{"formula": "FeMn2NaO6", "sg": "Pnma", "xc": "r²SCAN+U", "net spin moment [μ_B/atom]": 0.10}
{"formula": "Mn2Ta", "sg": "Fd-3m", "xc": "DFT (r2SCAN)", "net spin moment [μ_B/atom]": 0.00}
{"formula": "Cs2B12H12", "sg": "Fm-3", "xc": "hybrid DFT (HSE06)", "calculated E_g^dir [eV]": 6.47, "calculated band gap with SOC [eV]": 6.47}
{"formula": "Fe7Pd3", "sg": "P-1", "case": "(001) surface", "xc": "RPBE", "energy of oxygen adsorption with the revised Perdew–Burke–Ernzerhof (RPBE) functional [eV]": 0.60}
{"formula": "Be4Si3BC3N", "sg": "P3m1", "case": "interstitial H", "xc": "r²SCAN, against HSE06's band edges", "donor level below the CBM [eV]": 0.74, "acceptor ionisation energy (E_A − E_V) [eV]": 0.30, "distance of the deepest charge transition level from the closer band edge [eV]": 0.30, "H⁺ interstitial formation energy at the valence band edge [eV]": 2.24}
{"formula": "VNbO5", "sg": "Pnma", "case": "(010)-oriented surface", "xc": "r²SCAN+rVV10", "ionization potential (IP) [eV]": 8.29}
{"formula": "Be5Cu15Mg13", "sg": "P3m1", "xc": "DFT (r2SCAN)", "formation energy from the elements [eV per atom]": -0.10}
{"formula": "W2In2O7", "sg": "Pbam", "xc": "DFT (r2SCAN)", "calculated E_g^dir [eV]": 0.82}
{"formula": "Tl3BaV5O15", "sg": "P-1", "xc": "r²SCAN+rVV10", "volume per atom [Å^3/atom]": 16.4}
{"formula": "AuAg3Se2", "sg": "I4_132", "xc": "r²SCAN+rVV10", "crystal density [g/cm^3]": 9.16, "E_hull (compound itself excluded from the hull) [meV/atom]": -17, "cohesive energy per atom [eV per atom]": 3.25, "measured": "density 9.05 g/cm³ (fischesserite, calculated from X-ray cell)"}
{"formula": "Zn4N2BrCl", "sg": "I-42m", "xc": "DFT (r2SCAN)", "formation energy from the elements [eV per atom]": -0.47}
{"formula": "Bi3Sb2Te2", "sg": "C2/m", "xc": "r²SCAN+rVV10", "formation energy from the elements [eV per atom]": -0.04}
{"formula": "Bi2Se3O10", "sg": "C2/c", "xc": "hybrid DFT (HSE06)", "calculated E_gap [eV]": 4.97}
{"formula": "Sn2W8Se13S16", "sg": "P-1", "xc": "hybrid DFT (HSE06)", "calculated E_g^dir [eV]": 1.45}
{"formula": "Sc15GdBa16O40", "sg": "Pm", "xc": "DFT (r2SCAN)", "modulus of rigidity (G) [GPa]": 51, "elastic modulus [GPa]": 131}
{"formula": "BaRh3O6", "sg": "Cmcm", "xc": "DFT (r2SCAN)", "crystal density [g/cm^3]": 6.09, "E_hull (compound itself excluded from the hull) [meV/atom]": 1, "cohesive energy per atom [eV per atom]": 4.96, "electronic DOS g(E_F) [per eV per atom]": 0.34}
{"formula": "Nb4Ta4SnO21", "sg": "P2/c", "case": "(100)-oriented surface", "xc": "DFT (r2SCAN)", "surface energy γ [J/m2]": 0.45}
{"formula": "perovskite WLaN3", "case": "neutral N vacancy defect", "xc": "r²SCAN with the RPA's correction", "RPA-corrected nitrogen vacancy formation energy [eV]": 1.72}
{"formula": "Fe2Mn4V5", "sg": "P4/mmm", "case": "(100)-oriented surface", "xc": "DFT (r2SCAN)", "surface energy γ [J/m2]": 2.38}
{"formula": "Bi2O2Te", "sg": "I4/mmm", "xc": "hybrid DFT (HSE06)", "calculated E_gap [eV]": 0.30}
{"formula": "TiSiAs", "sg": "P4/nmm", "case": "(001)-oriented surface", "xc": "DFT-PBEsol", "surface energy γ [J/m2]": 0.98}
{"formula": "CsGe2SiP3", "sg": "Pnma", "xc": "r²SCAN+rVV10", "calculated E_gap [eV]": 1.40}
{"formula": "SrCu2TiS4", "sg": "P2221", "xc": "r²SCAN+rVV10", "formation energy from the elements [eV per atom]": -1.29}
{"formula": "TaLa3Se3S4", "sg": "P6_3", "case": "substitutional Ca impurity at the La site", "xc": "r²SCAN, against HSE06's band edges", "donor level below the CBM [eV]": 1.68, "acceptor ionisation energy (E_A − E_V) [eV]": 0.39, "distance of the deepest charge transition level from the closer band edge [eV]": 0.39, "peak position of the acceptor luminescence band [eV]": 1.24, "classical energy barrier to non-radiative capture at the defect [eV]": 1.00}